{"formula": "Cu3InAlBi3", "sg": "P1, #1", "xc": "r²SCAN+rVV10", "volume [Å³ per atom]": 24.1}
{"formula": "BaNb2Co2As4", "sg": "P-6m2, #187", "xc": "r²SCAN", "volume [Å³ per atom]": 21.0}
{"formula": "MgMn2Zn", "sg": "Fm-3m", "xc": "r²SCAN", "volume [Å³ per atom]": 15.5}
{"formula": "Cd2(SeO3)(SeO4)", "sg": "Cm", "xc": "r²SCANh", "volume [Å³ per atom]": 15.8}